When a bismuth-on-vanadium substitution in HfO9Sr3V2 (P-3m1) (1 in 4) is calculated with BLYP, the density of states within about 0.4 eV of the Fermi level is 0.150 states/eV per atom, the spin polarisation near the Fermi level is 59.86 %, the net spin moment of the cell is 2 μB and the largest spin moment on one atom is 0.955 μB.